{"compound": "MgPd2Te", "space_group": "P4/mmm, No. 123", "method": "r2SCAN meta-GGA", "bulk modulus [GPa]": 109}
{"compound": "K2MoOCl5", "space_group": "Pnma", "method": "r²SCAN+U+rVV10", "bulk modulus [GPa]": 19}
{"compound": "YPS", "space_group": "Pnma", "method": "r2SCAN meta-GGA", "bulk modulus [GPa]": 85}
{"compound": "Mg12RhIn3", "space_group": "P4/mmm, No. 123", "method": "r2SCAN meta-GGA", "bulk modulus [GPa]": 50}
{"compound": "YPo", "space_group": "Fm-3m", "method": "r²SCAN+rVV10", "bulk modulus [GPa]": 60}
{"compound": "Ce2CrN3", "space_group": "Immm", "method": "r2SCAN meta-GGA", "bulk modulus [GPa]": 180}
{"compound": "CrMn2B6", "space_group": "Immm, No. 71", "method": "r2SCAN meta-GGA", "bulk modulus [GPa]": 329}
{"compound": "AuSn5P4", "space_group": "I4/mmm, No. 139", "method": "r2SCAN meta-GGA", "bulk modulus [GPa]": 79}